DFT results

Crystal  Symmetry  Case  Theory  Remark  Result
nickel disilicide  Fm-3m, #225  Bi atom occupying a Ni lattice site  optB86b-vdW on r2SCAN geometries  not checked against measurements  dissolution energy of Bi with elemental bulk Bi and Ni as reference states 6.65 eV
Ru2Al3  I4/mmm  interstitial B, most stable site, B next to 2 Al and 4 Ru, B taken from α-rhombohedral B  PBEsol on rescaled r2SCAN geometries  not checked against measurements  heat of solution without zero-point correction 0.91 eV
niobium trialuminide  I4/mmm, #139  Fe atom occupying a Nb lattice site  PBEsol on r2SCAN geometries  not checked against measurements  dissolution energy of Fe with elemental bulk Fe and Nb as reference states 1.46 eV
iridium monosilicide  Pnma, #62  Zn atom occupying a Si lattice site, rich limits set by the pure elements or spontaneous vacancies, ignoring other compounds  RPBE on r2SCAN geometries  not checked against measurements  heat of solution of bulk zinc at the Ir-rich limit 0.30 eV; heat of solution of bulk zinc at the Si-rich limit 1.62 eV
an extra Sb atom in phosphosilicate glass with one P to eight Si  -  charge 0, mean over cells' lowest sites  DD-PBE0 on r2SCAN geometries  not checked against measurements; the glass is a bond-switching model  E_sol vs. isolated Sb atom 0.49 eV
iridium(IV) oxide  P42/mnm, #136  Sb atom occupying an Ir lattice site  DFT-r2SCAN  not checked against measurements  dissolution energy of Sb with elemental bulk Sb and Ir as reference states -1.35 eV
ruthenium monosilicide  Pm-3m, #221  Sb atom occupying a Si lattice site, rich limits set by the pure elements or spontaneous vacancies, ignoring other compounds  DFT-r2SCAN  not checked against measurements  heat of solution of bulk antimony at the Ru-rich limit 2.78 eV; heat of solution of bulk antimony at the Si-rich limit 3.05 eV
Ti2AlC  P63/mmc, #194  Ga atom occupying an Al lattice site  RPBE on r2SCAN geometries  not checked against measurements  dissolution energy of Ga with elemental bulk Ga and Al as reference states -0.17 eV
ScAl  Pm-3m, #221  Li atom occupying an Al lattice site, rich limits set by the pure elements or spontaneous vacancies, ignoring other compounds  RPBE on r2SCAN geometries  not checked against measurements  heat of solution of bulk lithium at the Sc-rich limit -0.45 eV; heat of solution of bulk lithium at the Al-rich limit 0.41 eV
TiAlN2  I41/amd, #141  Os atom occupying a Ti lattice site, an ordered alloy  DFT-r2SCAN  not checked against measurements  dissolution energy of Os with elemental bulk Os and Ti as reference states 5.13 eV
titanium(IV) carbide  Fm-3m, #225  Os atom occupying a Ti lattice site  RPBE on r2SCAN geometries  not checked against measurements  dissolution energy of Os with elemental bulk Os and Ti as reference states 3.04 eV
tantalum(IV) carbide  Fm-3m, #225  Ca atom occupying a Ta lattice site  PBEsol on r2SCAN geometries  not checked against measurements  dissolution energy of Ca with elemental bulk Ca and Ta as reference states 1.87 eV
Ni3Si  Pm-3m  Bi on Si's site, rich limits set by the pure elements or spontaneous vacancies, ignoring other compounds  optB86b-vdW on r2SCAN geometries  not checked against measurements  heat of solution of bulk bismuth at the Ni-rich limit 1.29 eV; heat of solution of bulk bismuth at the Si-rich limit 3.10 eV
GeSe with an amorphous structure  -  one He atom, at one cell's lowest site, centred 3.37 Å from the nearest atom of the undisturbed glass, closest contact He to Se 3.42 Å  r2SCAN on r2SCAN+rVV10 geometries  not checked against measurements; a learned potential made the glass  incorporation energy E_inc (free-gas reference, negative means bound) 0.02 eV
added Fe atom in a-SiCN:H (H content 39 at.%)  -  charge +2, Fermi level at mid-gap, mean over cells' lowest sites  DFT-r2SCAN  not checked against measurements; the glass is a bond-switching model; the glass settled further in some cells  solution energy relative to bulk Fe 4.04 eV; E_sol vs. isolated Fe atom -0.58 eV
titanium monosilicide  Pnma, #62  vanadium atom occupying a Si lattice site  optB86b-vdW on r2SCAN geometries  not checked against measurements  dissolution energy of V with elemental bulk V and Si as reference states 2.52 eV
divanadium nitride  P-31m, #162  Bi atom occupying a N lattice site, the lowest of the inequivalent sites  optB86b-vdW on r2SCAN geometries  not checked against measurements  solution energy of Bi relative to bulk Bi and N2 10.75 eV
IrAl  Pm-3m, #221  vanadium atom occupying an Al lattice site  DFT-r2SCAN  not checked against measurements; the ideal crystal is unstable in this method  dissolution energy of V with elemental bulk V and Al as reference states 1.26 eV
Ta2AlC  P63/mmc  interstitial Ag  RPBE on r2SCAN geometries  not checked against measurements  solution energy of Ag relative to bulk Ag 2.31 eV
amorphous Zr2Al2O7  -  one Kr atom, at one cell's lowest site, centred 1.58 Å from the nearest atom of the undisturbed glass, closest contact Kr to O 2.58 Å  r2SCAN on r2SCAN+rVV10 geometries  not checked against measurements; a learned potential made the glass; bonds of the glass change  incorporation energy E_inc (free-gas reference, negative means bound) 3.15 eV
Ta4N5  I4/m, #87  Ca atom occupying a Ta lattice site  optB86b-vdW on r2SCAN geometries  not checked against measurements  dissolution energy of Ca with elemental bulk Ca and Ta as reference states 0.62 eV
ZrSiO4 with an amorphous structure  -  one H2O molecule, at one cell's lowest site, centred 2.39 Å from the nearest atom of the undisturbed glass, closest contact H to O 2.00 Å  r2SCAN+rVV10  not checked against measurements; a learned potential made the glass; bonds of the glass change; for the intact gas, which may also react with the glass  incorporation energy E_inc (free-gas reference, negative means bound) -1.12 eV; zero-point energy (ZPE) contribution to the energy of solution 0.11 eV
columbium carbide  Fm-3m, #225  Cl bound to the Nb vacancy, Cl next to 5 Nb and 9 C, host C displaced off the lattice sites, including the vacancy's formation, Cl taken from HCl with release of H2, removed Nb referred to the pure element  PBEsol on rescaled r2SCAN geometries  not checked against measurements; the defect's cell may have distorted, which slightly raises its energy  heat of solution without zero-point correction 7.15 eV; E_sol incl. r2SCAN ZPE 7.16 eV
zirconium boride  P6/mmm, #191  Li atom occupying a Zr lattice site, rich limits set by the pure elements or spontaneous vacancies, ignoring other compounds  DFT-r2SCAN  not checked against measurements; may not be converged with the cell's size  heat of solution of bulk lithium at the Zr-rich limit 2.95 eV; heat of solution of bulk lithium at the B-rich limit -0.25 eV